Computed values

Nb on Ag's site next to a vacancy of Ag in Ag (Fm-3m) (in the lowest form on its migration path) was studied in DFT (PBEsol), where its local magnetic moment on the solute atom equals 0.0 μ_B and its total magnetization change on defect formation equals 0.0 μ_B.

Within DFT (PBEsol), Re on Fe's site in bcc Fe (Im-3m) is found to have a local magnetic moment on the solute atom of -0.3 μ_B and a total magnetization change on defect formation of -2.2 μ_B.